Simulation summary

When substitutional vanadium on the tantalum site in Ti2TaSi6 [C222] (1 out of 4) is calculated with HSE06, the ΔE_sub is 0.27 eV.
We ran r2SCAN on Si_{P} (site 6 of 7) in Ga4Al4P7As [Cm] (1 out of 21) and found that its ΔE_sub is 2.74 eV.
When Ta_{Ti} (3-fold site) in Ti8SiC3 [R-3m] (1 out of 16) is calculated with PET-OMat-S (machine-learned potential), the ΔE_sub is 0.30 eV.
When Bi_{W} in WMo3Se7Te [P3m1] (1 out of 4) is calculated with PET-OMat-S+D3(BJ) (machine-learned potential), the ΔE_sub is 4.45 eV.
When Pb_{Ti} in C54 TiSi2 [Fddd] (1 out of 12) is calculated with PBEsol, the ΔE_sub is 5.81 eV.
When Se_{Br} in Cs2TaBrI5 [I4mm] (1 out of 4) is calculated with PET-MAD-S 1.6 (machine-learned potential), the ΔE_sub is 0.11 eV.
We ran MACE-MPA-0 (machine-learned potential) on S substituting for O in Zr4O [Pm-3m] (1 in 7) and found that its ΔE_sub is 3.36 eV.
When Sb_{Sn} in A15 V3Sn (1 out of 8) is calculated with HSE06 (remark: doubtful: it includes the strain energy of another functional's geometry), the ΔE_sub is -0.93 eV.
When As_{Bi} in Sc4BiS2 [P21/m] (1 out of 4) is calculated with HSE06, the ΔE_sub is -1.17 eV.
We ran r2SCAN+D3(BJ)-ATM on S_{O} (next to 2 Ru) in Ba3ZrRu2O9 [P63/mmc] (1 out of 18) and found that its ΔE_sub is 2.52 eV.
We ran MS1 on Na substituting for Sc in Sc2C [P-3m1] (1 in 18) (remark: doubtful: it includes the strain energy of another functional's geometry) and found that its ΔE_sub is 2.36 eV.
We ran PBEsol on Sb_{Ti} in Cs2Ag2TiS4 [P42/mcm] (1 out of 4) and found that its ΔE_sub is 5.14 eV.